With HSE06-D3(BJ)//r2SCAN+rVV10, we obtain for the reaction O-H* + Hf(NEtMe)4 → O-Hf(NEtMe)3* + HNEtMe (first ligand exchange) on OH-terminated β-Ga2O3(010) with 5.8 terminal OH/nm² plus 5.8 bridging OH/nm² (1.37 nm² surface cell) (remark: not checked against measurements) a binding energy before reaction (negative if bound) of -1.65 eV, an E(separated products) − E(separated reactants) of -1.62 eV, a ΔE_rxn from the separated reactants to the separated products, at the most favourable site found of -2.24 eV, a pre-desorption reaction energy, from separated reactants to adsorbed products of -2.34 eV and a desorption energy of the gas-phase product of 0.71 eV. With RPBE//r2SCAN+rVV10, we obtain for the reaction N-H* + AlMe2(OiPr) → N-AlMe(OiPr)* + CH4 (first ligand exchange) on β-Si3N4(0001) with 6.0 surface NH2 and 6.0 surface NH species per square nanometre (1.50 nm² surface cell) (remark: not checked against measurements) a binding energy before reaction (negative if bound) of -0.41 eV, an E(separated products) − E(separated reactants) of -0.83 eV, a ΔE_rxn from the separated reactants to the separated products, at the most favourable site found of -0.75 eV, a pre-desorption reaction energy, from separated reactants to adsorbed products of -0.64 eV and a desorption energy of the gas-phase product of -0.19 eV. Calculations on the reaction In(CH3)3(g) + H* → In(CH3)2* + CH4(g) (exchange with a surface group; the molecule's C atom bonds to the surface group's H atom, and the rest of the molecule stays on the surface) at a surface N adatom on H-terminated AlN(0001)-(2×2) with N adatoms (1.00 nm² surface cell) with RPBE//r2SCAN+rVV10 (remark: not checked against measurements) yield a binding energy before reaction (negative if bound) of -0.06 eV, an E(separated products) − E(separated reactants) of -0.35 eV, a pre-desorption reaction energy, from separated reactants to adsorbed products of -0.30 eV and a desorption energy of the gas-phase product of -0.05 eV. With r2SCAN+rVV10, we obtain for the reaction SiH2Cl2(g) → SiH2Cl* + Cl* (dissociative adsorption) at the two atoms of one dimer (bare Si and bare Si) on otherwise Cl-saturated Si(001)(2×1) (2.36 nm² surface cell) (remark: not checked against measurements) a binding energy before reaction (negative if bound) of -0.65 eV and a reaction energy from separated reactants to product of -2.28 eV.